Computed values

A hydroxyl's O at interstitial H (charge -1; with two electrons trapped on metals) in amorphous In-Ga-Zn-O (In:Ga:Zn = 2:1:2) was studied in HSE06 ΔSCF on r²SCAN geometries (remark: a learned potential made the glass; without the cell's charged background, about 0.2 eV higher per unit of positive charge; most sites may ionize in a larger cell; some sites aren't minima in HSE06; most sites include a lasting rearrangement of the glass; most sites are probably less stable than at charge +1), where its mean core-level binding-energy shift ΔE$_B$ of O 1s (6 sites bonded to 1 In and 2 Zn, zero at the O average of the defect-free film) equals 0.98 eV. Within HSE06 ΔSCF on r²SCAN geometries, an O atom (neighbours Zn at 1.87 Å (which has 3 O), Zn at 1.96 Å (4 O), Zn at 1.97 Å (5 O), In at 2.26 Å (5 O); 2.96 Å from the defect) at an O vacancy (charge +2; the missing O was bonded to 1 Ga and 2 Zn; nearest metals Zn at 2.4 Å, Zn at 2.5 Å, Ga at 3.0 Å, Zn at 3.1 Å and Ga at 3.3 Å) in amorphous In-Ga-Zn oxide (In:Ga:Zn = 1:1:2) (remark: not checked against measurements; a learned potential made the glass; without the cell's charged background, about 0.2 eV higher per unit of positive charge) is found to have a core-electron binding energy shift ΔCEBE of O 1s from the O mean in the defect-free film of 0.52 eV. An O atom (neighbours Zn at 1.92 Å (which has 3 O), In at 2.06 Å (6 O), In at 2.09 Å (4 O); 2.63 Å from the defect) at an O vacancy (charge +2; the missing O was bonded to 3 In; nearest metals In at 2.4 Å, In at 2.5 Å, Zn at 2.8 Å, In at 3.2 Å and In at 3.4 Å) in amorphous In-Zn-O with In:Zn = 2:1 was studied in HSE06 ΔSCF on r²SCAN geometries (remark: not checked against measurements; a learned potential made the glass; without the cell's charged background, about 0.2 eV higher per unit of positive charge), where its core-electron binding energy shift ΔCEBE of O 1s from the O mean in the defect-free film equals 0.46 eV. Within HSE06 ΔSCF, an O atom (bonded to 4 Hf at 2.06 to 2.50 Å; 2.6 Å from the defect's centre; 4.3 Å into the amorphous HfO2 from the interface) at an O vacancy (charge 0; 5.1 Å into the amorphous HfO2 from the interface) in a stack of amorphous HfO2 on amorphous Al2O3 (remark: atoms' shifts narrowly missed their lab check; one small model of the interface) is found to have an O 1s core-level shift relative to the same atom in the defect-free structure of 0.00 eV. An O atom (neighbours Ga at 1.87 Å (which has 4 O), Zn at 1.97 Å (4 O), Zn at 2.03 Å (4 O), Zn at 2.43 Å (5 O); 2.29 Å from the defect) at an O vacancy (charge +2; the missing O was bonded to 1 Ga and 2 Zn; nearest metals Zn at 2.0 Å, Ga at 2.0 Å, Zn at 2.2 Å, Ga at 3.2 Å and Zn at 3.2 Å) in amorphous Ga-Zn oxide (Ga:Zn = 1:2) was studied in HSE06 ΔSCF on r²SCAN geometries (remark: not checked against measurements; a learned potential made the glass; includes a lasting rearrangement of the glass; without the cell's charged background, about 0.2 eV higher per unit of positive charge), where its core-electron binding energy shift ΔCEBE of O 1s from the O mean in the defect-free film equals 0.14 eV. Within PBEsol ΔSCF on HSE06 geometries, an O atom (bonded to 2 Si at 1.65 to 1.66 Å with an angle of 131°; 0.7 Å from the defect's centre; 3.3 Å into the amorphous Si2N2O from the interface) at an N vacancy (charge 0; spin moment 1 μB; 2.7 Å into the amorphous Si2N2O from the interface) in a stack of Si$_2$N$_2$O/Si(001) stack (remark: atoms' shifts narrowly missed their lab check; one small model of the interface; the mean of any spin-split line; atoms move off their sites) is found to have an O 1s core-level shift relative to the same atom in the defect-free structure of 0.13 eV. Within HSE06 ΔSCF on r²SCAN geometries, an O atom (of a hydroxyl; neighbours Ga at 1.93 Å (which has 4 O), Zn at 2.13 Å (4 O), Zn at 2.19 Å (4 O); H at 0.993 Å; 0.99 Å from the defect) at interstitial H (charge +1; as a hydroxyl; nearest metals Zn at 2.4 Å, Ga at 2.5 Å, Zn at 2.6 Å, Ga at 2.6 Å and Zn at 2.8 Å) in amorphous Ga-Zn oxide (Ga:Zn = 1:5) (remark: a learned potential made the glass; without the cell's charged background, about 0.2 eV higher per unit of positive charge) is found to have a core-electron binding energy shift ΔCEBE of O 1s from the O mean in the defect-free film of 2.28 eV. An O atom (bonded to 2 Si at 1.62 to 1.64 Å with an angle of 146°; 1.8 Å from the defect's centre; 2.6 Å into the amorphous SiO2 from the interface) at interstitial H (charge +1; 1.7 Å into the amorphous SiO2 from the interface) in a stack of HfO$_2$ (monoclinic, (001) orientation) on SiO$_2$ (amorphous) was studied in PBEsol ΔSCF on HSE06 geometries (remark: atoms' shifts narrowly missed their lab check; one small model of the interface; includes this model's interface dipole), where its O 1s binding energy shift with respect to the average peak position within the monoclinic HfO$_2$ without the defect equals 2.41 eV, its O 1s binding-energy shift excluding final-state screening, referenced to the average inside monoclinic HfO$_2$ without the defect equals 1.04 eV and its final-state binding-energy shift ΔE$_{final}$ of O 1s w.r.t. the interior average of pristine monoclinic-phase HfO$_2$ equals 1.37 eV. Within r²SCAN ΔSCF, the hafnium-magnesium pair (Hf$_\text{Al}$–Mg$_\text{Al}$) in alpha-aluminum(III) oxide (charge 0, atom: O with 2 Al at 1.81 to 1.91 Å, 1 Hf at 1.95 Å and 1 Mg at 2.14 Å, 2.0 Å from the defect) (remark: such values missed their lab check) is found to have a ΔBE(O 1s) vs. defect-free bulk of -0.04 eV, an O 1s initial-state CLS vs. defect-free bulk of 0.15 eV and a final-state contribution to the O 1s core-level shift relative to the perfect crystal of -0.19 eV. A surface O atom (bonded to 3 La, and to Si of the adsorbate; 0.4 Å above the adsorbate-free surface's top heavy atom) beside reacted SiMe3Cl (split into C3H9Si (on O) and Cl (on La)) on La$_2$O$_3$(0001) (hexagonal phase, clean surface) (coverage = 0.83/nm2) was studied in PBEsol ΔSCF on r²SCAN+rVV10 geometries (remark: its lab check passed, but had no case like this; the substrate's O line converged slowly; other products may be lower; a little less sure, as it converged slowly), where its ΔBE(O 1s) vs. the substrate peak equals 1.88 eV. An O atom (neighbours Zn at 1.90 Å (which has 4 O), Zn at 1.95 Å (4 O), Zn at 1.99 Å (4 O), In at 2.25 Å (5 O); 2.86 Å from the defect) at interstitial H (charge -1; as H on metal; nearest metals In at 1.8 Å, In at 2.7 Å, Zn at 2.9 Å, In at 2.9 Å and Zn at 3.5 Å) in amorphous In-Zn-O with In:Zn = 1:1 was studied in LAK ΔSCF on r²SCAN geometries (remark: not checked against measurements; a learned potential made the glass; the structure isn't a minimum in HSE06; usually not the lowest form at this charge; without the cell's charged background, about 0.2 eV higher per unit of positive charge), where its core-electron binding energy shift ΔCEBE of O 1s from the O mean in the defect-free film equals -0.09 eV. An O atom (bonded to 1 Al at 1.78 Å, 1 Hf at 2.10 Å and 1 Zr at 2.22 Å; bonded to the added Al; 3.7 Å into the orthorhombic Hf0.5Zr0.5O2 from the electrode's outer plane that the polarization points away from) at Al on Zr's site (3.1 Å into the orthorhombic Hf0.5Zr0.5O2 from the electrode's outer plane that the polarization points away from) in a stack of orthorhombic Hf$_{0.5}$Zr$_{0.5}$O$_2$ slab between the (111) surfaces of two TiN electrodes, with a further 5.6 O atoms per square nanometre was studied in r²SCAN ΔSCF (remark: atoms' shifts narrowly missed their lab check; one small model of the interface; the oxide has a head-to-head domain wall; the shift's zero is unsure by a few tenths of an eV), where its O 1s CLS referenced to the mean line 3 to 5.5 Å from the electrode in the orthorhombic Hf$_{0.5}$Zr$_{0.5}$O$_2$ without the defect equals -0.35 eV.